Calculated properties

mu-Nb6Co7 by r2SCAN meta-GGA → modulus of rigidity 79.5 GPa, E 211 GPa, Poisson's ratio ν 0.32, crystal density 8.94 g/cm³, hydrostatic bulk modulus 200 GPa, universal elastic anisotropy index 0.23
tetragonal TaRh9Sn2 intermetallic in P4/mmm, no. 123 by r2SCAN meta-GGA → ΔHf -0.41 eV atom⁻¹